Calculated properties

Compound	Space group	Case	Theory	Remark	Maximum zone-center phonon frequency (no LO-TO splitting) [1/cm]
hexagonal Au2Pd3In	P-6m2	-	DFT (PBEsol)	without LO-TO splitting	209
Heusler MnCo2Si	Fm-3m	+1% isotropic strain within the (001) plane	hybrid DFT (HSE06)	without LO-TO splitting	310